Calculated properties

Ru(0001) (clean), band of the antisymmetric Ru-N stretch of N bonded to C and three Ru (2 modes per cell) at the reacting site after the step NMe2* → NMe* + CH3* (earlier: NMe2 is adsorbed alone), cell area 1.0 nm² | r2SCAN+rVV10 (remark: such values missed their lab check in r2SCAN+rVV10; the product may have lower forms) | ω_harm (intensity-weighted mean): 480 cm^-1 | harmonic wavenumber with deuterium substituted for hydrogen: 461 cm^-1
monoclinic HfO2 [P21/c], Sc on Hf's site next to W on Hf's site, charge -1, spin 1, about C1 symmetry, nucleus: Hf with 7 O at 2.04 to 2.25 Å, 3.42 Å from the atom with the most spin | DD-PBE0 on HSE06 geometries (remark: hardly checked against measurements for such a metal; the isotropic part lacks core polarization) | Hf-177 isotropic HFCC: 8.31 MHz | ¹⁷⁷Hf dipolar HFC A_dip (A∥ = A_iso + 2A_dip): 0.26 MHz
Ta [#136], Rh_{i} migration | RPBE on r2SCAN geometries (remark: the same calculation in r2SCAN missed its lab check) | energy of the highest transition state relative to the substitutional impurity: 4.20 eV
InGaZnO4 [P2/m], Li on Zn's site next to interstitial F, Ga and Zn ordered in rows, charge +1, spin 3/2, about C1 symmetry, nucleus: O with 1 Ga at 1.89 Å and 2 Zn at 2.00 to 2.02 Å, 5.77 Å from the atom with the most spin | PBEsol on HSE06 geometries | a_iso(¹⁷O): -11.1 MHz | A_dip(¹⁷O) (A∥ = A_iso + 2A_dip): -21.8 MHz | quadrupolar coupling constant χ of oxygen-17: -5.15 MHz | spin density integrated over the atom's Voronoi cell: 0.410 electrons